Calculated properties

The recoil ejection of SiCl from the surface of (100) face of silicon, 2×1 reconstructed and covered with one hydrogen per dimer atom, after 5.1 hydrogen atoms per square nanometer are swapped for chlorine (center-of-mass impulse on SiCl along the outward normal, with its Si atom 1.93 Å below the highest atom and 3 Si-Si bonds to the substrate, cell area 1.18 nm², T = 0 K) was studied in r2SCAN molecular dynamics (remark: not checked against measurements), where its estimated residual outward kinetic energy of SiCl after escape, for a recoil energy of 9.554 eV equals 0.16 eV, its estimated residual outward kinetic energy of SiCl after escape, for a recoil energy of 9.608 eV equals 0.19 eV and its estimated residual outward kinetic energy of SiCl after escape, for a recoil energy of 11.32 eV equals 2.79 eV.